With hybrid DFT (HSE06), we obtain for the (1 1 0) surface of Li-Tl compound LiTl (Pm-3m, cubic) (film 21.7 angstroms in thickness) (remark: doubtful: it includes the strain energy of another functional's geometry) a surface energy γ of 0.56 J/m2.
Calculations on the (1 1 0) surface of francium sodium aluminum chloride (Fr2NaAlCl6) (Fm-3m, cubic) (film 14.6 angstroms in thickness) with PET-MAD-S 1.6 (machine-learned potential) yield a surface energy γ of 0.26 J/m2.
Calculations on the (110) surface of Ca4ZnAl (P4/mmm) (13.0 Å film) with DFT-LDA (remark: doubtful: it includes the strain energy of another functional's geometry) yield a surface energy γ of 0.69 J/m2.
With DFT (PBEsol), we obtain for the (11-20) surface of Sr-Pt-Zn compound SrPtZn (P-6m2, hexagonal) (film 4.3 angstroms in thickness) a surface energy γ of 0.89 J/m2.
Calculations on the (10-10) surface of platinum silicide (Pt2Si3) (P6_3/mmc, hexagonal) (film 13.5 angstroms in thickness) with DFT-LDA (remark: doubtful: it includes the strain energy of another functional's geometry) yield a surface energy γ of 2.13 J/m2.
Calculations on the (1 0 0) surface of Ta-Pd-Cu compound TaPd2Cu (I4/mmm, tetragonal) (film 7.7 angstroms in thickness) with DFT (r2SCAN) yield a surface energy γ of 2.29 J/m2.
With DFT (PBEsol), we obtain for the (101) surface of V5Ir4Pt (P4/mmm) (10.7 Å film) (remark: doubtful: the cells may differ in a second way, such as a distortion that only some of them made, so their differences needn't come from the stated change) a surface energy γ of 3.05 J/m2.
Calculations on the (0 0 1) surface of Ca-Mg-Au-Al compound CaMgAuAl (C2/m, monoclinic) (film 7.6 angstroms in thickness) with hybrid DFT (HSE06) (remark: doubtful: it includes the strain energy of another functional's geometry) yield a surface energy γ of 0.92 J/m2.
With r2SCAN+SOC, we obtain for the (110) surface of Hf2InB2 (Cmmm) (9.1 Å film) a surface energy γ of 2.27 J/m2.
Calculations on the (11-20) surface of Zr2C (R-3m) (8.3 Å film) with MS0 (remark: doubtful: it includes the strain energy of another functional's geometry) yield a surface energy γ of 2.50 J/m2.
Calculations on the (100) surface of NdB3O6 (C2/c) (7.9 Å film) with MACE-MPA-0 (machine-learned potential) yield a surface energy γ of 1.14 J/m2.
With AM05, we obtain for the (0 1 0) surface of Nb-W-Mo compound NbW2Mo (Immm, orthorhombic) (film 4.5 angstroms in thickness) (remark: doubtful: it includes the strain energy of another functional's geometry) a surface energy γ of 3.30 J/m2.